Within ωB97M-V//ωB97X-D3(BJ), gaseous YH(tBu)2 (name: bis(tert-butyl)hydridoyttrium) is found to have a C(2p) character of the hole left by vertical ionisation of 60 %, a H(1s) character of the hole left by vertical ionisation of 18 %, an Y(4d) character of the hole left by vertical ionisation of 12 %, an ionized-orbital character not attributable to occupied free-atom shells (vertical ionization) of 4 % and an rms radius of the orbital vacated by ionization without geometry relaxation of 1.8 Å. gaseous ZrCl3(hfac) (name: trichloro(hexafluoroacetylacetonato)zirconium) was studied in ωB97M-V//ωB97X-D3(BJ), where its C(2p) character of the hole left by vertical ionisation equals 54 %, its O(2p) character of the hole left by vertical ionisation equals 34 %, its Cl(3p) character of the hole left by vertical ionisation equals 7 % and its rms radius of the orbital vacated by ionization without geometry relaxation equals 1.9 Å.